DFT results

## Pb2SbVO6 in Amm2, +0.75% biaxial strain in the (100) plane
PET-MAD-S 1.6 (machine-learned potential) results
energy relative to the unstrained cell: 0.414 meV/atom
mean in-plane stress, positive in tension: 0.505 GPa

## Ga3B3N5As in Cm, #8, +1.6% axial strain in the [100] direction
DFT-PBE results
energy relative to the unstrained cell: 1.121 meV/atom
uniaxial stress, positive in tension: 1.921 GPa